amorphous 3:2:1 indium-gallium-zinc oxide, O atom (bonded to 3 In and 1 Zn; 3.46 Å from the defect) at an O vacancy with one H 2.8 Å away (charge -1; as H on metal; the missing O was bonded to 4 In; the metals nearest to the vacant site are In at 1.7 Å, In at 2.0 Å, In at 2.2 Å, In at 2.4 Å and Ga at 3.4 Å) | r2SCAN (remark: not checked against measurements; a learned potential made the glass; it may ionize in a larger cell; metals trap two of the electrons, and in HSE06 such forms are almost never as stable as charge +1; without the cell's charged background, about 0.2 eV higher per unit of positive charge; with the core hole its sign may differ) | initial-state O 1s binding-energy shift (relative to its element's mean in the defect-free film): 0.10 eV | initial-state O 1s binding-energy shift (relative to the same atom without the defect): -0.16 eV
amorphous indium zinc oxide with an atomic In:Zn ratio of 1:1, O atom (bonded to 3 In and 1 Zn; 2.62 Å from the defect) at interstitial H (charge -1; as H on metal; nearest metals Zn at 1.6 Å, In at 1.9 Å, Zn at 2.2 Å, In at 3.2 Å and In at 3.2 Å) | r2SCAN (remark: not checked against measurements; a learned potential made the glass; usually not the lowest form at this charge; without the cell's charged background, about 0.2 eV higher per unit of positive charge; with the core hole its sign may differ) | initial-state O 1s binding-energy shift (relative to its element's mean in the defect-free film): -0.03 eV | initial-state O 1s binding-energy shift (relative to the same atom without the defect): -0.34 eV
amorphous indium gallium oxide with an atomic In:Ga ratio of 2:1, O atom (bonded to 3 In; 3.51 Å from the defect) at interstitial H (charge -1; as a hydroxyl; nearest metals In at 2.5 Å, Ga at 2.6 Å, In at 2.6 Å, In at 2.7 Å and In at 3.3 Å) | r2SCAN (remark: not checked against measurements; a learned potential made the glass; metals trap two of the electrons, and in HSE06 such forms are almost never as stable as charge +1; without the cell's charged background, about 0.2 eV higher per unit of positive charge; with the core hole its sign may differ) | initial-state O 1s binding-energy shift (relative to its element's mean in the defect-free film): -0.34 eV | initial-state O 1s binding-energy shift (relative to the same atom without the defect): -0.24 eV
amorphous In-Ga oxide (In:Ga = 1:2), O atom (neighbours Ga at 1.86 Å (which has 4 O), In at 2.09 Å (5 O), Ga at 2.12 Å (5 O), In at 2.26 Å (6 O)), defect-free, quenched sample 4 | r2SCAN (remark: not checked against measurements; a learned potential made the glass) | initial-state O 1s binding-energy shift (relative to its element's mean in the defect-free film): -0.20 eV
amorphous gallium zinc oxide with an atomic Ga:Zn ratio of 5:1, O atom (bonded to 2 Ga and 1 Zn; 2.58 Å from the defect) at an O vacancy holding two H (charge 0; as two H on metals; the missing O was bonded to 3 Ga; nearest metals Ga at 1.7 Å, Ga at 1.9 Å, Ga at 2.1 Å, Zn at 2.9 Å and Ga at 3.0 Å) | r2SCAN (remark: not checked against measurements; a learned potential made the glass; with the core hole its sign may differ) | initial-state O 1s binding-energy shift (relative to its element's mean in the defect-free film): -0.19 eV | initial-state O 1s binding-energy shift (relative to the same atom without the defect): -0.23 eV
amorphous gallium zinc oxide with an atomic Ga:Zn ratio of 1:2, O atom (bonded to 1 Ga and 2 Zn; to 1 Ga and 3 Zn without the defect; 3.77 Å from the defect) at an O vacancy with one H 3.8 Å away (charge -1; as H on metal; the missing O was bonded to 2 Ga and 1 Zn; the metals nearest to the vacant site are Zn at 1.7 Å, Ga at 1.8 Å, Zn at 2.1 Å, Zn at 2.4 Å and Zn at 2.8 Å) | r2SCAN (remark: not checked against measurements; a learned potential made the glass; metals trap two of the electrons, and in HSE06 such forms are almost never as stable as charge +1; without the cell's charged background, about 0.2 eV higher per unit of positive charge; with the core hole its sign may differ) | initial-state O 1s binding-energy shift (relative to its element's mean in the defect-free film): -0.39 eV | initial-state O 1s binding-energy shift (relative to the same atom without the defect): -0.13 eV
amorphous indium gallium oxide with an atomic In:Ga ratio of 1:5, O atom (neighbours Ga at 1.95 Å (which has 4 O), Ga at 1.98 Å (5 O), Ga at 2.01 Å (5 O), Ga at 2.27 Å (5 O); 3.87 Å from the defect) at an O vacancy (charge +2; the missing O was bonded to 1 In and 2 Ga; nearest metals Ga at 2.4 Å, Ga at 2.6 Å, In at 2.6 Å, In at 3.0 Å and Ga at 3.1 Å) | r2SCAN (remark: not checked against measurements; a learned potential made the glass; includes a lasting rearrangement of the glass; without the cell's charged background, about 0.2 eV higher per unit of positive charge; with the core hole its sign may differ) | initial-state O 1s binding-energy shift (relative to its element's mean in the defect-free film): 0.11 eV | initial-state O 1s binding-energy shift (relative to the same atom without the defect): 0.82 eV
amorphous gallium zinc oxide with an atomic Ga:Zn ratio of 2:1, O atom (bonded to 2 Ga and 1 Zn; 3.44 Å from the defect) at interstitial H (charge -1; as H on metal; nearest metals Ga at 1.5 Å, Zn at 2.2 Å, Ga at 2.7 Å, Ga at 3.2 Å and Zn at 3.7 Å) | r2SCAN (remark: not checked against measurements; a learned potential made the glass; usually not the lowest form at this charge; without the cell's charged background, about 0.2 eV higher per unit of positive charge; with the core hole its sign may differ) | initial-state O 1s binding-energy shift (relative to its element's mean in the defect-free film): -0.52 eV | initial-state O 1s binding-energy shift (relative to the same atom without the defect): -0.18 eV
amorphous gallium zinc oxide with an atomic Ga:Zn ratio of 1:5, O atom (bonded to 5 Zn; 3.33 Å from the defect) at interstitial H (charge +1; as a hydroxyl; nearest metals Zn at 2.4 Å, Zn at 2.5 Å, Zn at 2.5 Å, Zn at 2.6 Å and Zn at 2.6 Å) | r2SCAN (remark: not checked against measurements; a learned potential made the glass; without the cell's charged background, about 0.2 eV higher per unit of positive charge; with the core hole its sign may differ) | initial-state O 1s binding-energy shift (relative to its element's mean in the defect-free film): 0.20 eV | initial-state O 1s binding-energy shift (relative to the same atom without the defect): 0.18 eV
amorphous 1:4:1 indium-gallium-zinc oxide, O atom (bonded to 1 In, 1 Ga and 1 Zn; 3.22 Å from the defect) at an O vacancy holding one H (charge +1; as H on metal; the missing O was bonded to 1 In, 1 Ga and 1 Zn; nearest metals Ga at 1.9 Å, In at 2.1 Å, Zn at 2.2 Å, Ga at 3.5 Å and Zn at 3.6 Å) | r2SCAN (remark: not checked against measurements; a learned potential made the glass; without the cell's charged background, about 0.2 eV higher per unit of positive charge; with the core hole its sign may differ) | initial-state O 1s binding-energy shift (relative to its element's mean in the defect-free film): -0.28 eV | initial-state O 1s binding-energy shift (relative to the same atom without the defect): 0.22 eV
amorphous indium zinc oxide with an atomic In:Zn ratio of 1:2, O atom (bonded to 3 In and 1 Zn; 3.25 Å from the defect) at interstitial H (charge +1; as a hydroxyl; nearest metals Zn at 2.4 Å, Zn at 2.4 Å, Zn at 2.5 Å, Zn at 2.6 Å and In at 2.8 Å) | r2SCAN (remark: not checked against measurements; a learned potential made the glass; without the cell's charged background, about 0.2 eV higher per unit of positive charge; with the core hole its sign may differ) | initial-state O 1s binding-energy shift (relative to its element's mean in the defect-free film): -0.01 eV | initial-state O 1s binding-energy shift (relative to the same atom without the defect): 0.06 eV
amorphous 2:3:1 indium-gallium-zinc oxide, O atom (bonded to 1 In and 2 Ga; 3.70 Å from the defect) at an O vacancy (charge 0; the missing O was bonded to 2 In and 1 Ga; nearest metals Ga at 1.5 Å, In at 2.4 Å, In at 2.5 Å, Zn at 2.9 Å and Ga at 2.9 Å) | r2SCAN (remark: not checked against measurements; a learned potential made the glass; with the core hole its sign may differ) | initial-state O 1s binding-energy shift (relative to its element's mean in the defect-free film): -0.30 eV | initial-state O 1s binding-energy shift (relative to the same atom without the defect): 0.06 eV
amorphous indium gallium oxide with an atomic In:Ga ratio of 1:1, O atom (bonded to 2 In and 1 Ga; 3.79 Å from the defect) at interstitial H (charge -1; as a hydroxyl; nearest metals Ga at 2.4 Å, Ga at 2.6 Å, Ga at 2.6 Å, In at 2.7 Å and In at 3.4 Å) | r2SCAN (remark: not checked against measurements; a learned potential made the glass; metals trap two of the electrons, and in HSE06 such forms are almost never as stable as charge +1; without the cell's charged background, about 0.2 eV higher per unit of positive charge; with the core hole its sign may differ) | initial-state O 1s binding-energy shift (relative to its element's mean in the defect-free film): -0.04 eV | initial-state O 1s binding-energy shift (relative to the same atom without the defect): 0.11 eV
amorphous indium zinc oxide with an atomic In:Zn ratio of 5:1, O atom (bonded to 4 In; to 3 In without the defect; 2.86 Å from the defect) at interstitial H (charge -1; as H on metal; nearest metals In at 1.8 Å, In at 2.3 Å, In at 2.4 Å, In at 3.6 Å and In at 3.7 Å) | r2SCAN (remark: not checked against measurements; a learned potential made the glass; usually not the lowest form at this charge; includes a lasting rearrangement of the glass; without the cell's charged background, about 0.2 eV higher per unit of positive charge; with the core hole its sign may differ) | initial-state O 1s binding-energy shift (relative to its element's mean in the defect-free film): 0.31 eV | initial-state O 1s binding-energy shift (relative to the same atom without the defect): 0.15 eV
amorphous gallium zinc oxide with an atomic Ga:Zn ratio of 1:1, O atom (bonded to 1 Ga and 3 Zn; 3.05 Å from the defect) at an O vacancy (charge 0; the missing O was bonded to 3 Ga; nearest metals Ga at 1.6 Å, Ga at 1.7 Å, Ga at 2.4 Å, Zn at 3.0 Å and Zn at 3.4 Å) | r2SCAN (remark: not checked against measurements; a learned potential made the glass; with the core hole its sign may differ) | initial-state O 1s binding-energy shift (relative to its element's mean in the defect-free film): 0.26 eV | initial-state O 1s binding-energy shift (relative to the same atom without the defect): -0.20 eV
non-crystalline Ga<sub>2</sub>O<sub>3</sub>, O atom (bonded to 2 Ga; to 3 Ga without the defect; 3.18 Å from the defect) at interstitial H (charge -1; as a hydroxyl; nearest metals Ga at 2.5 Å, Ga at 2.5 Å, Ga at 2.7 Å, Ga at 2.9 Å and Ga at 3.1 Å) | r2SCAN (remark: not checked against measurements; a learned potential made the glass; metals trap two of the electrons; without the cell's charged background, about 0.2 eV higher per unit of positive charge; with the core hole its sign may differ) | initial-state O 1s binding-energy shift (relative to its element's mean in the defect-free film): -0.35 eV | initial-state O 1s binding-energy shift (relative to the same atom without the defect): -0.04 eV
amorphous 5:1:6 indium-gallium-zinc oxide, O atom (bonded to 1 In and 3 Zn; 3.14 Å from the defect) (the higher in shift of 2 such) at an O vacancy (charge 0; the missing O was bonded to 1 In, 1 Ga and 2 Zn; nearest metals Ga at 1.4 Å, Zn at 1.6 Å, Zn at 1.7 Å, In at 2.7 Å and Zn at 3.3 Å) | r2SCAN (remark: not checked against measurements; a learned potential made the glass; with the core hole its sign may differ) | initial-state O 1s binding-energy shift (relative to its element's mean in the defect-free film): 0.36 eV | initial-state O 1s binding-energy shift (relative to the same atom without the defect): 0.00 eV
non-crystalline In<sub>2</sub>O<sub>3</sub>, O atom (bonded to 4 In; 2.78 Å from the defect) at an O vacancy holding one H (charge +1; as H on metal; the missing O was bonded to 4 In; nearest metals In at 2.3 Å, In at 2.4 Å, In at 2.5 Å, In at 2.6 Å and In at 3.5 Å) | r2SCAN (remark: not checked against measurements; a learned potential made the glass; without the cell's charged background, about 0.2 eV higher per unit of positive charge; with the core hole its sign may differ) | initial-state O 1s binding-energy shift (relative to its element's mean in the defect-free film): 0.30 eV | initial-state O 1s binding-energy shift (relative to the same atom without the defect): 0.04 eV
amorphous indium zinc oxide with an atomic In:Zn ratio of 1:5, O atom (bonded to 1 In and 2 Zn; 2.75 Å from the defect) at an O vacancy holding one H (charge +1; as H on metal; the missing O was bonded to 2 In and 2 Zn; nearest metals Zn at 2.0 Å, In at 2.2 Å, Zn at 2.3 Å, In at 2.4 Å and In at 2.8 Å) | r2SCAN (remark: not checked against measurements; a learned potential made the glass; without the cell's charged background, about 0.2 eV higher per unit of positive charge; with the core hole its sign may differ) | initial-state O 1s binding-energy shift (relative to its element's mean in the defect-free film): -0.36 eV | initial-state O 1s binding-energy shift (relative to the same atom without the defect): 0.07 eV
a-InGaZnO<sub>4</sub> at a low density of 5.24 g/cm³, O atom (bonded to 1 In and 2 Zn; to 2 In and 1 Zn without the defect; 2.63 Å from the defect) at an O vacancy with one H 2.3 Å away (charge +1; as H on metal; the missing O was bonded to 1 In, 1 Ga and 1 Zn; the metals nearest to the vacant site are In at 2.1 Å, Zn at 2.4 Å, Ga at 3.3 Å, In at 3.5 Å and Zn at 3.7 Å) | r2SCAN (remark: not checked against measurements; a learned potential made the glass; includes a lasting rearrangement of the glass; without the cell's charged background, about 0.2 eV higher per unit of positive charge; with the core hole its sign may differ) | initial-state O 1s binding-energy shift (relative to its element's mean in the defect-free film): -0.05 eV | initial-state O 1s binding-energy shift (relative to the same atom without the defect): -0.33 eV
amorphous 2:1:3 indium-gallium-zinc oxide, O atom (bonded to 2 In, 1 Ga and 1 Zn; to 1 In, 1 Ga and 1 Zn without the defect; 2.33 Å from the defect) at an O vacancy with one H 2.2 Å away (charge -1; as H on metal; the missing O was bonded to 1 Ga and 2 Zn; the metals nearest to the vacant site are In at 1.6 Å, In at 1.8 Å, Ga at 2.5 Å, Zn at 2.6 Å and Zn at 3.2 Å) | r2SCAN (remark: not checked against measurements; a learned potential made the glass; the structure isn't a minimum in HSE06; metals trap two of the electrons, and in HSE06 such forms are almost never as stable as charge +1; includes a lasting rearrangement of the glass; without the cell's charged background, about 0.2 eV higher per unit of positive charge; with the core hole its sign may differ) | initial-state O 1s binding-energy shift (relative to its element's mean in the defect-free film): 0.24 eV | initial-state O 1s binding-energy shift (relative to the same atom without the defect): 0.52 eV
amorphous 3:1:1 indium-gallium-zinc oxide, O atom (bonded to 4 In; 3.26 Å from the defect) at an O vacancy holding two H (charge 0; as two H on metals; the missing O was bonded to 4 In; nearest metals In at 2.1 Å, In at 2.2 Å, In at 2.4 Å, In at 2.6 Å and In at 3.8 Å) | r2SCAN (remark: not checked against measurements; a learned potential made the glass; the structure isn't a minimum in HSE06; with the core hole its sign may differ) | initial-state O 1s binding-energy shift (relative to its element's mean in the defect-free film): 0.38 eV | initial-state O 1s binding-energy shift (relative to the same atom without the defect): -0.04 eV